Computed values

Calculations on ScAu₄ZnAl₂ [R3̄m] with DFT-r2SCAN yield a plasma frequency of 5.69 eV, a rms Fermi velocity of 7.34 ×10⁵ m/s, a resistivity times mean free path of 11.8 ×10⁻¹⁶ Ω m², a lowest plasma frequency of 5.57 eV, a highest plasma frequency of 5.76 eV and a resistivity times mean free path along best axis of 11.6 ×10⁻¹⁶ Ω m². With DFT-r2SCAN, we obtain for Hf₅ZrC₆ [C2/m] (remark: metallic, and in good metals electrons carry most of the heat) a bulk over shear modulus of 1.27, a longitudinal sound speed of 6.54 km/s, a transverse sound speed of 4.05 km/s, a mean sound speed of 4.47 km/s, a Debye temperature of 572 K and a minimum lattice thermal conductivity of 1.5 W/(m K).